Calculated properties

crystal  space group  theory  result
Ra3MnTa2O9  P-3m1  r2SCAN+U  electron mass (in the ab plane) 1.0 m_e; electron mass (along c) 2.2 m_e
La6MnSb2  P-62m  r2SCAN+rVV10  electrons per atom (filled shells, La 5d) 2.3; band centre from the Fermi level (filled shells, La 5d) -1.45 eV; electrons per atom (filled shells, La 4f) 0.1; band centre from the Fermi level (filled shells, La 4f) -1.18 eV; electrons per atom (filled shells, Mn 3d) 5.4; band centre from the Fermi level (filled shells, Mn 3d) -3.21 eV
Cs1 Ni1 O2  No. 12  r2SCAN+U shifted to the HSE06 gap  calculated onset above band gap 0.03 eV; onset of direct absorption at 10 per μm 3.11 eV; direct absorption at 589 nm 0.00 per μm; efficiency of an ideal solar cell 0.5 μm thick by direct absorption 4.3 %
Y12Ni6Pd  Im-3  DFT (r2SCAN)  formation energy -0.30 eV/atom